First-principles data

gas-phase reaction Si(OiPr)4 → Si(OH)(OiPr)3 + propene by transition-state theory on ωB97M(2)//PBE0-D3(BJ) (remark: not checked against measurements) → log10 of the high-pressure-limit unimolecular rate constant k∞ in s⁻¹ at 200 °C -13.7, log10 of the high-pressure-limit unimolecular rate constant k∞ in s⁻¹ at 300 °C -8.8, log10 of the high-pressure-limit unimolecular rate constant k∞ in s⁻¹ at 400 °C -5.3
beta-Si3N4, lanthanum replacing silicon, q = -1, La relaxed into a vacancy–La_i-like complex, phonon–electron scattering omitted, n_def = 1 × 10^20 cm^-3 by PBEsol (partly with r2SCAN force constants) + T-matrix and Boltzmann transport (remark: the same calculation in r2SCAN missed its lab check on dopants that give free carriers; the defect's scattering is probably a little low; this method makes the pure crystal's conductivity far too high) → phonon thermal conductivity normal to the c-axis at 300 K 38.5 W m⁻¹ K⁻¹, phonon thermal conductivity parallel to the c-axis at T = 300 K 63.9 W m⁻¹ K⁻¹
wurtzite ZnO in P63mc, interstitial N, net spin 2 μB at charge +1 and 1 μB at charge 0 by DD-r2SCAN (remark: such barriers missed their lab check, and real ones can be far lower) → classical thermal barrier for hole capture from the 1D configuration-coordinate model, starting charge state 0 0.51 eV
the gas-phase reaction Co(acac)2 → Co(CH3C(O)CHCO)(acac) + CH3, acac: acetylacetonate by optB88-vdW//PBE0-D3(BJ) (remark: not checked against measurements; a ground state's spin is unsure) → ΔH_298K of reaction 268.8 kJ/mol
Ce-doped t-HfO2 (P42/nmc, 6.25% Ce on cation sites), on a (111) polar-phase template at +3% epitaxial strain, in its own energetically favored orientation, one Hf30Ce2O64 quasirandom configuration by GGA-PBEsol (remark: not checked against measurements; the tetragonal cell is distorted, and is tetragonal only on average) → shortest cell edge in the pseudocubic setting 5.099 Å, pseudocubic lattice parameter b_pc, with a_pc ≤ b_pc ≤ c_pc 5.136 Å, max(a_pc, b_pc, c_pc) 5.238 Å
structurally distorted (100)-oriented cubic TaN with a bare surface, Hf atom (bonded to 3 N and 5 C, and to N of the surface) of intact adsorbed HfCp(NMe2)3, coverage 0.65 × 10¹⁴ cm⁻² by r2SCAN on r2SCAN+rVV10 geometries (remark: the thin slab distorts; the surface is metastable, as it has a lower form; a bond of the surface opens) → ground-state QTAIM charge of Hf 2.17 e, Bader charge on Hf in the core-hole state, including the charge of the hole 1.85 e, adsorbate's uptake of Bader electrons in response to core ionisation (overstates the charge transfer) 1.15
gas-phase dissociative ionization e⁻ + Mg(EtCp) → Mg + EtCp⁺ + 2 e⁻ by r2SCAN-D4//ωB97X-D3(BJ) (remark: not checked against measurements; a ground state's spin is unsure) → thermodynamic energy threshold E_thr at 0 K 9.76 eV
amorphous 1:1:4 indium-gallium-zinc oxide, O atom (bonded to 1 In, 1 Ga and 2 Zn; 3.22 Å from the defect) at an O vacancy (charge 0; the missing O was bonded to 1 Ga and 2 Zn; nearest metals Ga at 1.5 Å, Zn at 1.7 Å, Zn at 1.7 Å, Zn at 3.4 Å and Zn at 3.4 Å) by HSE06 on r2SCAN geometries (remark: such values missed their lab check; a learned potential made the glass) → ¹⁷O C_Q -2.46 MHz
amorphous SiO2 with 4.1 OH per 100 Å² of surface, reaction O-H* + Ru(EtCp)2 → O-Ru(EtCp)* + EtCpH (Ru(EtCp)2 = bis(ethylcyclopentadienyl)ruthenium) at a full inhibitor layer of 1,2,4-triazole (bound by triazole + OH* → C2H2N3* + H2O; 3.4 per nm²), slab cell with a surface area of 1.45 nm² by optB88-vdW//r2SCAN+rVV10 (remark: not checked against measurements; from a constrained structure, not a true saddle; one patch of a glass that a learned potential made; the slab has a lower form) → transition-state energy referenced to the reactants at infinite separation 4.90 eV, activation energy from the adsorbed state 5.92 eV
w-Zn0.67Mg0.33O with 8.33% Y and 4.17% compensating vacancies on the cation sublattice, fully relaxed Zn26Mg16Y4O48 supercell, one special quasi-random structure by HSE06 (remark: not checked against measurements) → electromechanical coupling coefficient k_t² 11.3 %
reaction MoCl3(g) + e⁻ → MoCl2⁻(g) + Cl(g) by B2GP-PLYP-D3(BJ)//ωB97X-D3(BJ) (remark: not checked against measurements) → thermodynamic energy threshold E_thr at 0 K 1.63 eV
CH2CH* dissociation to C2H2* + H* at the (10-11) surface of ruthenium by harmonic transition-state theory on optB88-vdW//rev-vdW-DF2 (remark: the same calculation in rev-vdW-DF2 missed its lab check on barriers) → log10 k_f(200 °C) in s⁻¹ 12.8, log10 k_f(300 °C) in s⁻¹ 12.8, log10 k_f(400 °C) in s⁻¹ 12.9, log10(k_rev/s⁻¹) at 300 °C, per site at unit coverages 7.1
NiSi in Pnma, MnP-type, b < a < c, uniaxial compression along [100], all other stress components relaxed by RPBE (remark: not well converged with the k-mesh, so an early peak may not be real) → true stress in compression at 12% strain 26.5 GPa, true stress in compression at 14% strain 32.2 GPa, true stress in compression at 15% strain 35.4 GPa, true stress in compression at 16% strain 38.4 GPa, true stress in compression at 16.5% strain 38.6 GPa, true stress in compression at 16.8% strain 38.5 GPa
dissociation of [Mo(OH)3(H2O)3]⁺ into [Mo(OH)4(H2O)2] and H⁺ in aqueous solution by ωB97M-V/SMD//B3LYP-D4 with 12 explicit outer waters (remark: this method missed its lab check; the method's mean absolute error on like measurements is 1.6 log units) → acid ionization constant (pK_a) at 25 °C 5.6, standard Gibbs free energy of reaction at 25 °C 31.9 kJ/mol
the reaction C2H5* → CH3CH* + H* on Al-terminated Al3Ta(110) by rev-vdW-DF2 (remark: this method missed its lab check) → forward barrier E_a,fwd, referenced to the adsorbed reactant 1.56 eV
amorphous InGaZnO4, Ga atom (bonded to 5 O; 1.98 Å from the defect) at an O vacancy (charge +2; the missing O was bonded to 1 In, 1 Ga and 2 Zn; nearest metals Ga at 2.0 Å, Zn at 2.1 Å, Zn at 2.2 Å, In at 2.4 Å and Ga at 3.5 Å) by r²SCAN (remark: such values missed their lab check; a learned potential made the glass) → ⁷¹Ga C_Q -11.3 MHz, quadrupole asymmetry parameter η 0.88